{"formula": "a single Ru adatom on Co(0001) with Pb in a quarter of its top layer", "xc": "RPBE", "remark": "the adatom is metastable, as it's lower once it enters or rearranges the surface; the added element's arrangement is assumed", "energy change on exchange with a surface atom [eV]": -1.243}
{"formula": "amorphous Si3N4 with areal densities of 4.3 × 10¹⁴ NH2/cm² and 4.3 × 10¹⁴ NH/cm²", "case": "surface N atom (bonded to H and Si, and to C of the adsorbate; 0.5 Å below the adsorbate-free surface's top heavy atom) beside reacted 3-hexyne (inserted into a surface Si-N bond), coverage = 0.86/nm2", "xc": "HSE06 ΔSCF on r2SCAN+rVV10 geometries", "remark": "its lab check passed, but had no case like this; one small patch, and a learned potential made the glass; the surface is metastable, as it has a lower form; other products may be lower", "nitrogen 1s ionisation energy referred to the adsorbate-free surface's vacuum level after calibration against a single measured line [eV]": 402.15, "N 1s binding energy shift relative to the substrate peak [eV]": 1.07}
{"formula": "non-crystalline In–Ga–Zn oxide with [In]:[Ga]:[Zn] = 1:3:2", "case": "O atom (bonded to 1 In and 2 Ga at 1.86 to 2.05 Å), quenched, defect-free, sample ID 5", "xc": "HSE06 on r2SCAN geometries", "remark": "such values missed their lab check; a learned potential made the glass", "electric quadrupole coupling constant C_Q of the O-17 nucleus [MHz]": 4.92}
{"formula": "reaction 1/2 [RhCl(PF3)2]2(g) → Rh(s) + 2 PF3(g) + 1/2 Cl2(g)", "xc": "r2SCAN+rVV10//rev-vdW-DF2", "remark": "this method missed its lab check, putting depositions too far uphill", "electronic energy change of the reaction, ΔE [eV]": 2.59, "free energy change of the reaction at 200 °C, 1 bar of each gas [eV]": 0.93, "free energy change of the reaction at 300 °C, 1 bar of each gas [eV]": 0.62, "free energy change of the reaction at 400 °C, 1 bar of each gas [eV]": 0.32}
{"formula": "surface site with coordination number 5 on α-AlF3(01-12)", "case": "reaction Al* + 3 F* + 2 C2H6(g) → Al vacancy + AlF(C2H5)2(g) + 2 HF(g) at a top Al atom (originally bonded to 5 F), 1.92 nm² surface cell", "xc": "RPBE//r2SCAN+rVV10", "remark": "r2SCAN+rVV10 missed its lab check on which materials etch", "overall reaction energy, normalized per atom removed [eV]": 7.03}
{"formula": "gaseous Ti(OMe)4(OH2)", "xc": "PBE0-D3(BJ)", "dipole moment of the molecule, μ [D]": 0.33, "orbital energy of the HOMO [eV]": -7.42, "theoretical HOMO-LUMO energy gap [eV]": 6.57, "zero-point energy (ZPE) [kJ/mol]": 505.1, "entropy at 298 K and standard pressure [J/(mol K)]": 555, "harmonic wavenumber of the strongest infrared band [1/cm]": 1143}
{"formula": "SiMe3(NHSiMe3) adsorbed on bare θ-TaN(0001), ending in Ta", "case": "coverage 1.12 per nm², intact", "xc": "r2SCAN+rVV10", "remark": "the surface is metastable, as it has a lower form; at best metastable, as a reacted form is lower in r2SCAN+rVV10", "shortest bond from adsorbate C to surface Ta [Å]": 2.65, "shortest bond from adsorbate N to surface Ta [Å]": 2.53, "shortest bond from adsorbate H to surface Ta [Å]": 2.21, "maximum change in Si–N bond length upon adsorption [Å]": 0.059, "maximum change in C–H bond length upon adsorption [Å]": 0.036, "maximum change in Si–C bond length upon adsorption [Å]": -0.018}
{"formula": "6-monolayer-thick WS2 film stacked AbA/BcB/AbA/BcB/AbA/BcB from bottom to top", "case": "atomic planes listed from the bottom, A/B/C for anions and a/b/c for cations", "xc": "rev-vdW-DF2", "remark": "not checked against measurements", "valence band edge referenced to the upper vacuum level [eV]": -5.372, "conduction-band minimum (CBM) measured from the upper-surface vacuum level [eV]": -4.314}